compound; case; functional; remark; nearest-neighbor Sr-O distance (charge state +3) [Å]; Sr dopant offset from the lattice site at q = +3 [Å]; nearest-neighbor Sr-O distance (charge state 0) [Å]; Sr dopant offset from the lattice site at q = 0 [Å]; nearest-neighbor Sr-O distance (charge state -1) [Å]; Sr dopant offset from the lattice site at q = -1 [Å]
hexagonal GeO₂; Sr substitutional on Ge (SrGe); DFT-HSE06; this charge state isn't settled; 2.35; 1.17; 2.42; 1.42; 2.42; 1.22